{"formula": "amorphous InGaO_x (In/Ga = 3/1)", "case": "O atom (bonded to 3 In; 3.17 Å from the defect) at an O vacancy (charge 0; the missing O was bonded to 3 In and 1 Ga; nearest metals Ga at 1.5 Å, In at 1.8 Å, In at 2.4 Å, In at 3.3 Å and Ga at 3.3 Å)", "xc": "r²SCAN", "remark": "such values missed their lab check; a learned potential made the glass", "C_Q(¹⁷O) [MHz]": 5.47, "asymmetry ηQ of the quadrupole coupling tensor": 0.21}
{"formula": "amorphous InGaZnO_x (In/Ga/Zn molar ratio 2/1/3)", "case": "O atom (neighbours Zn at 1.92 Å (which has 4 O), Ga at 1.97 Å (5 O), In at 2.06 Å (5 O); 2.42 Å from the defect) at an O vacancy holding one H (charge -1; as H on metal; the missing O was bonded to 2 In and 2 Zn; nearest metals Zn at 1.9 Å, In at 1.9 Å, Zn at 2.3 Å, In at 2.6 Å and Zn at 3.7 Å)", "xc": "HSE06 on r2SCAN geometries", "remark": "such values missed their lab check; a learned potential made the glass; it may ionize in a larger cell; metals trap two of the electrons, and in HSE06 such forms are almost never as stable as charge +1", "C_Q(¹⁷O) [MHz]": 4.79, "asymmetry ηQ of the quadrupole coupling tensor": 0.10}